First-principles data

tetragonal GaLiSe2 (space group I-42d, tetragonal)
functional: DFT (PBEsol)
electron band mass: 0.23 m0

zinc-blende GaP (space group F-43m), +2.4% biaxial strain in the (001) plane, other dimensions held
functional: DFT (PBEsol)
remark: doubtful
electron band mass: 0.09 m0
measured: unstrained GaP (zincblende, F-43m): electron mass 0.35 m_e

trigonal ordered Sc0.5Al0.5N (space group P3m1, trigonal)
functional: DFT (PBE)
remark: doubtful
electron band mass: 0.80 m0

trigonal GaB2N2P (space group P3m1, trigonal)
functional: DFT (r2SCAN)
electron band mass: 0.41 m0

tetragonal Be2BaN2 (space group I4/mcm, tetragonal)
functional: LAK
remark: doubtful
electron band mass: 0.48 m0

trigonal ordered Mg0.5Zn0.5Se (space group P3m1, trigonal)
functional: DFT (LDA)
electron band mass: 0.12 m0

CaF2 (space group Fm-3m)
functional: DFT (PBE)
electron band mass: 0.54 m0

InAlP2 (space group P3m1), +1.6% biaxial strain in the (0001) plane, other dimensions held
functional: DFT (PBEsol)
electron band mass: 0.19 m0

3C-SiC (space group F-43m, cubic), -1.6% uniaxial strain along [110]
functional: GFN1-xTB (tight binding)
electron band mass: 0.43 m0
measured: unstrained SiC (zincblende, F-43m): electron mass 0.31 m_e

CsCl-type CsBr, at 8 GPa
functional: PBEsol+D3
electron band mass: 0.95 m0

rutile-type SiO2
functional: DFT (PBEsol)
electron band mass: 0.43 m0
measured: SiO2 (amorphous): electron mass 0.5 m_e (film, tunnelling effective mass, thermally grown thin oxide, Fowler-Nordheim tunnelling)

hexagonal Na3Sb (space group P63/mmc, hexagonal)
functional: WC
electron band mass: 0.07 m0

Sc2GaN3 (space group I4/mmm), -4.5% uniaxial strain along [001]
functional: mBJ
electron band mass: 0.41 m0

rhombohedral CdGeN2 (space group R-3m, rhombohedral)
functional: DFT (PBEsol)
electron band mass: 0.11 m0

CdMgSSe (space group R3m)
functional: DFT (PBEsol)
electron band mass: 0.15 m0

AlB2N3 (space group I-4m2), +0.8% biaxial strain in the (001) plane
functional: MS2
remark: doubtful
electron band mass: 0.38 m0

cubic ordered Cs0.25K0.75Cl (space group Pm-3m, cubic)
functional: DFT (PBE)
electron band mass: 0.46 m0

cubic perovskite CdCsF3 (space group Pm-3m, cubic)
functional: DFT (r2SCAN)
electron band mass: 0.42 m0

tetragonal LiKTe (space group P4/nmm, tetragonal), at 2 GPa
functional: vdW-DF-C09
electron band mass: 0.24 m0

rhombohedral ordered In0.75Al0.25N (space group R-3m, rhombohedral)
functional: WC
electron band mass: 0.12 m0

SrMg2N2 (space group P-3m1)
functional: MS2
electron band mass: 0.21 m0

WZ AlAs
functional: DFT (PBE)
remark: doubtful
electron band mass: 0.19 m0
measured: AlAs (F-43m): electron mass 0.35 m_e (density-of-states, approximate)

zinc-blende Si0.5Ge0.5, at 1 GPa
functional: DFT (PBEsol)
electron band mass: 0.26 m0

tetragonal MgNaAs (space group P4/nmm, tetragonal), +1% biaxial strain in the (001) plane
functional: DFT (LDA)
electron band mass: 0.11 m0